First-principles data

compound, symmetry, case, functional, defect formation energy [eV]
monoclinic Ge4Mo3Si4Ta, Pm, "neutral vacancy on the Si sublattice (next to 3 Ge, 3 Mo, 2 Si and 2 Ta), 24-atom cell, from the pure elements", DFT-PBEsol, 4.14
Ca3SiO5, P63mc, "neutral O vacancy (site 3 of 3), 36-atom cell, from the pure elements", r²SCAN+D3(BJ)-ATM, 6.30